Simulation summary

With r²SCAN, we obtain for Al₄PAs₂Sb (space group R3m, no. 160) (+3% uniaxial strain along [0001]) (remark: without LO-TO splitting) a highest phonon wavenumber at q = 0 (without LO–TO splitting) of 413 cm^-1.
With r²SCAN, we obtain for CdHgSeTe (space group Pm) (-1.6% uniaxial strain along [001]) (remark: without LO-TO splitting) a highest phonon wavenumber at q = 0 (without LO–TO splitting) of 174 cm^-1.
Calculations on ordered Sn₀.₂₅Si₀.₇₅ (space group P-4m2, no. 115) with PBEsol (remark: without LO-TO splitting) yield a highest phonon wavenumber at q = 0 (without LO–TO splitting) of 455 cm^-1.
Calculations on Cu₃Si₂ (space group R-3m, no. 166) (+1.12% shear strain between [0001] and [1-100]) with r²SCAN (remark: without LO-TO splitting) yield a highest phonon wavenumber at q = 0 (without LO–TO splitting) of 342 cm^-1.
Calculations on Ti2ZrAl5 (space group I4/mmm) with PBEsol (remark: without LO-TO splitting) yield a highest phonon wavenumber at q = 0 (without LO–TO splitting) of 335 cm^-1.
Calculations on Tl₂Pt₃Sr (space group P6/mmm, no. 191) with PBEsol (remark: without LO-TO splitting) yield a highest phonon wavenumber at q = 0 (without LO–TO splitting) of 176 cm^-1.
With r²SCAN, we obtain for Al₂In₂P₃As (space group R3m, no. 160) (+2% uniaxial strain along [0001]) (remark: without LO-TO splitting) a highest phonon wavenumber at q = 0 (without LO–TO splitting) of 432 cm^-1.
Calculations on Rb₂SeI₄ (space group I4/mmm, no. 139) (on the lattice of K2SeI4) with HSE06 (remark: without LO-TO splitting) yield a highest phonon wavenumber at q = 0 (without LO–TO splitting) of 141 cm^-1.